DFT results

Formula; Theory; Average WF [eV]; Work-function spread across facets [meV]
ZrN (B1) under conditions of nitrogen richness 0.65; Quantum ESPRESSO (PBE, unrelaxed); 2.54; 0